## Ca-Cu-Ga compound Ca2CuGa6 in P-3m1, trigonal
DFT-r2SCAN results
hyperbolic window width: 0.00 eV
⟨ε2^inter⟩ (800–2500 nm): 58

## Sr-La-Pt compound SrLaPt in Pmmn, orthorhombic
r²SCAN+rVV10 results
hyperbolic window width: 0.00 eV
⟨ε2^inter⟩ (800–2500 nm): 30

## Zr-Ru-Al compound Zr6Ru5Al7 in P6_3/mcm, hexagonal
DFT-r2SCAN results
hyperbolic window width: 0.00 eV
⟨ε2^inter⟩ (800–2500 nm): 45

## Y-Ag-Zn-Ga compound Y2AgZn3Ga4 in P-4m2, tetragonal
DFT-r2SCAN results
hyperbolic window width: 0.00 eV
⟨ε2^inter⟩ (800–2500 nm): 33